DFT results

Calculations on Na replacing Co in PtCoO<sub>2</sub> [R-3m, rhombohedral] (site fraction 1/7) with BEEF-vdW (remark: doubtful) yield a near-Fermi-level density of states (DOS, window half-width ≈ 0.4 eV) of 0.474 states/eV per atom. Calculations on MoRu$_4$Co$_3$ [Cmm2] with mBEEF yield a near-Fermi-level density of states (DOS, window half-width ≈ 0.4 eV) of 0.933 states/eV per atom, a DOS spin polarization near E$_F$ of -5.96 % and a largest single-site spin moment (m$_{max}$) of 1.362 μ_B. With r²SCAN, we obtain for Lu substituting for V in V [Im-3m] (1 in 32) a near-Fermi-level density of states (DOS, window half-width ≈ 0.4 eV) of 1.550 states/eV per atom. With rev-vdW-DF2, we obtain for a neutral copper antisite on the lanthanum site (CuLa) in La$_2$Ir$_3$CuP$_4$ [P$\bar{4}$m2] (30-atom cell) a near-Fermi-level density of states (DOS, window half-width ≈ 0.4 eV) of 0.408 states/eV per atom. Calculations on TiNbRu$_2$ [P4/mmm] with HSE06 yield a near-Fermi-level density of states (DOS, window half-width ≈ 0.4 eV) of 0.593 states/eV per atom. Calculations on a neutral germanium antisite on the niobium site (GeNb) in ZrNbCGe [P$\bar{3}$m1] (32-atom cell) with PBEsol yield a near-Fermi-level density of states (DOS, window half-width ≈ 0.4 eV) of 0.402 states/eV per atom. With PBEsol, we obtain for cobalt replacing ruthenium (CoRu) in SrRuIr$_2$Ga$_4$ [R$\bar{3}$m] (1 in 4) a near-Fermi-level density of states (DOS, window half-width ≈ 0.4 eV) of 0.399 states/eV per atom. With r²SCAN, we obtain for copper replacing gold (CuAu) (next to 11 Au and 1 Ti) in TiAu$_8$ [I4/mmm] (1 in 24) a near-Fermi-level density of states (DOS, window half-width ≈ 0.4 eV) of 0.636 states/eV per atom. Calculations on Pd$_3$Au$_3$Ga$_2$ [P$\bar{6}$2m] with HSE06 yield a near-Fermi-level density of states (DOS, window half-width ≈ 0.4 eV) of 0.317 states/eV per atom. Calculations on lanthanum replacing tantalum (LaTa) in alpha-Ta$_2$C (1 in 18) with HSE12s yield a near-Fermi-level density of states (DOS, window half-width ≈ 0.4 eV) of 0.306 states/eV per atom. With HISS, we obtain for a neutral Si vacancy (site 3 of 4) in Ti3PtSi4 [Pm] (32-atom cell) a near-Fermi-level density of states (DOS, window half-width ≈ 0.4 eV) of 0.337 states/eV per atom. Calculations on ruthenium replacing iron (RuFe) in Fe$_2$PtNi$_5$ [Cmmm] (12.5% Ru) with PBEsol yield a near-Fermi-level density of states (DOS, window half-width ≈ 0.4 eV) of 0.991 states/eV per atom, a DOS spin polarization near E$_F$ of -51.48 %, a total magnetization of the cell of 36.09 μ_B and a largest single-site spin moment (m$_{max}$) of 2.979 μ_B.